Calculations on the manganese nickel molybdenum oxide Mn₂NiMoO₆ (space group R3, no. 146) with r2SCAN yield a highest spin magnetic moment among all atomic sites of 4.450 μB. Calculations on the potassium copper arsenide K₂CuAs (space group Cmcm, no. 63) (P = 1.5 GPa) with PBE yield a hole effective mass (harmonic mean over directions) of 1.915 m0. Calculations on a 2D sheet of As1 S1 Sb1 Te2 with MACE-MPA-0 (machine-learned potential) (remark: without LO-TO splitting) yield a highest Γ-point phonon frequency of 220 cm^-1. Calculations on a sheet of PtSSe (-3% biaxial strain in its plane) with r2SCAN yield a theoretical minimum vertical band gap of 1.829 eV. Calculations on the tantalum vanadium nitride Ta₄VN₅ (space group P6̄m2, no. 187) (-0.8% (0001) biaxial strain) with r2SCAN yield a cell length a of 2.888 Å, a length of lattice vector c of 14.23 Å, a density of 13.65 g/cm3, a ⟨dNN⟩ of 2.182 Å, a shortest center-to-vertex distance in the Ta coordination polyhedron of 2.205 Å and a maximum distance from Ta to its first-shell neighbors of 2.216 Å. Calculations on calcium difluoride (CaF₂) (space group P4₂/mnm, no. 136) with LDA yield an ε(0) of 6.8. Experimentally, CaF2 (phase not stated) has a static permittivity of 6.8 (single crystal, 303 K, as-cleaved, frequency independent 10^2 to 10^7 Hz, capacitance bridge). With PBEsol, we obtain for F2 S1 Sn1 (space group P4/mmm, no. 123) a bulk modulus of 60 GPa. With PBE, we obtain for the iridium platinum silicide IrPtSi₂ (space group P2₁/m, no. 11) (-0.75% (001) biaxial strain) a cell length a of 5.432 Å, a cell parameter along the b axis of 3.553 Å, a length of lattice vector c of 6.134 Å, a density of 12.44 g/cm3, a ⟨dNN⟩ of 2.420 Å and a shortest center-to-vertex distance in the Ir coordination polyhedron of 2.407 Å.